DFT results

1. Cu3PSe2S2 (space group Pmn21), carriers: electrons: HSE06 without spin-orbit coupling, at 300 K electron density-of-states effective mass (HSE06 without spin-orbit coupling) 0.85 mₑ